Calculated properties

compound  symmetry  case  theory  remark  result
freestanding polar orthorhombic (Pmn2_1) HfO2 (011) slab with 5 cation layers  -  hkl with respect to a = 3.4 Å, b = 5.1 Å, c = 3.8 Å, both surfaces with 1 adsorbed HF per 43 Å² supercell, surfaces named by the as-cut polarization direction  r²SCAN+rVV10  not checked against measurements; the film left that phase as it relaxed, and what it became depends on the search  relaxation of the metal-layer spacing d_1,2 compared with the bulk crystal (first layer on the positive side of the polarization) 3.2 %; relaxation of the metal-layer spacing d_2,3 compared with the bulk crystal (first layer on the positive side of the polarization) 3.5 %; relaxation of the metal-layer spacing d_3,4 compared with the bulk crystal (first layer on the positive side of the polarization) 3.7 %; relaxation of the metal-layer spacing d_4,5 compared with the bulk crystal (first layer on the positive side of the polarization) 3.5 %
PtSSe (S-Pt-Se from the bottom) on PtS2 bilayer midway between AbC AcB and AbC BaC stacking  -  stacking order: bottom → top, anions: uppercase, in-plane lattices: strained to match  HSE06-D3(BJ) on r²SCAN+rVV10 geometries  not checked against measurements  potential step (top vacuum minus bottom vacuum) 752.2 mV
OH-terminated anatase TiO2(001) (4.7 terminal OH nm⁻²)  -  Al atom (in C4H10AlO; bonded to O and C, and to 2 O of the surface) of the adsorbed product of the step O-H* + AlMe2(OiPr) → O-AlMe(OiPr)* + CH4, adsorbate coverage of 0.78 per nm²  r²SCAN+rVV10  the real surface's full reconstruction is left out; the product may have lower forms  d(Al–O) 1.77 Å; d(Al–C) 1.94 Å; shortest Al–O_surf bond distance 1.75 Å; largest Al(adsorbate)–O(surface) bond distance 1.83 Å; height above the topmost non-hydrogen atom of the adsorbate-free surface 1.0 Å
elementary step SiF3CH3(ad) → CH3(ad) + SiF3(ad) on HfSi(210) terminated by Si atoms (axis order b < c < a)  -  -  RPBE//rev-vdW-DF2  not checked against measurements  ΔE_rxn (species adsorbed separately) 0.69 eV
gaseous Y(NH2)(NEtMe)2  -  name: amidobis(ethylmethylamido)yttrium  ωB97X-D3(BJ)  -  Y–N interatomic distance (central atom to ligand) 2.168 Å; min ∠N-Y-N 116 °; maximum bond angle θ(N-Y-N) 122 °
I adsorbed on clean Si(100)-p(2×2) with tilted dimers, 6.8 atoms/nm²  -  removal of one surface atom as SiI(g), simulation cell with a 1.18 nm² cross-section parallel to the surface  r²SCAN+rVV10  not checked against measurements; an upper bound  lowest removal energy found among the sites, with any ligands supplied by the surface 5.55 eV
amorphous In-Ga-Zn oxide (In:Ga:Zn = 4:1:1)  -  O atom (bonded to 3 In and 1 Zn; 3.93 Å from the defect) at interstitial H (charge -1; as a hydroxyl; nearest metals Zn at 2.5 Å, In at 2.5 Å, In at 2.7 Å, In at 2.8 Å and In at 3.0 Å)  DFT (r2SCAN)  not checked against measurements; a learned potential made the glass; metals trap two of the electrons, and in HSE06 such forms are almost never as stable as charge +1; includes a lasting rearrangement of the glass; without the cell's charged background, about 0.2 eV higher per unit of positive charge; with the core hole its sign may differ  ΔEB(O 1s, initial state) with respect to the pristine-film O average 0.10 eV; initial-state contribution to the O 1s binding energy shift, referenced to the same atom with no defect present 0.08 eV
surface reaction CH3CH(CH3)OH(ad) → CH3CH(CH3)O(ad) + H(ad) on ethylbenzene-modified Mo(110) (1.7 molecules nm⁻²)  -  1.75 nm² cell, PhEt: ethylbenzene  harmonic transition-state theory on RPBE//rev-vdW-DF2  the search may have missed a lower arrangement of the layer; any barrier to entering the layer is left out; may be too fast, as any rise to the separated fragments isn't counted  log10 γ (reaction probability per gas-phase collision with the surface, no blocking by the layer, 300 °C) -8.4
amorphous indium zinc oxide with an atomic In:Zn ratio of 1:3  -  mean spectrum of 8 random O atoms, undefected host, quenched structure no. 5, broadening width 1 eV, energies corrected to reproduce the experimental peak in ZnO  r²SCAN with a full core hole  such values missed their lab check; a learned potential made the glass  rising-edge energy at 0.25 Mb in the O K-edge absorption spectrum 531.89 eV; O K-edge absorption centroid position in the 528–548 eV window 538.56 eV; photon energy at the only peak of the oxygen K-edge X-ray absorption spectrum 534.2 eV
Rh(CH2CHCHCH2) adsorbed on Rh(100)  -  -  optB88-vdW//rev-vdW-DF2  the same calculation in rev-vdW-DF2 missed its lab check  formation energy E_f with respect to solid rhodium and gaseous CH4 and H2 2.97 eV
tetragonal SrTiO3  I4/mcm  Ti-site Ag, charge 0, spin 1/2, about C1 symmetry, nucleus: Ti with 6 O at 1.87 to 2.05 Å, 3.96 Å from the atom with the most spin, mean of 2 alike  r²SCAN on HSE06 geometries  hardly checked against measurements for such a metal; this charge is never the stable one; some of the distortion may be the host's own; in a test radical the isotropic part was over 25% off the all-electron value  isotropic part of the ⁴⁷Ti hyperfine tensor -13.4 MHz; axial component of the ⁴⁷Ti hyperfine tensor, (A∥ − a_iso)/2 -2.55 MHz
P42/nmc tetragonal ZrO2, Sc on 12.5% of cation sites, compensating O vacancies on 3.12% of O sites  -  polar-phase (111) in-plane lattice, ε∥ = +2%, this phase in its lowest-energy epitaxial orientation, single quasirandom Zr28Sc4O62 supercell  DFT (r2SCAN)  not checked against measurements; the tetragonal cell is distorted, and is tetragonal only on average  shortest pseudocubic lattice parameter 5.113 Å; bpc (apc ≤ bpc ≤ cpc) 5.138 Å; largest pseudocubic lattice parameter 5.228 Å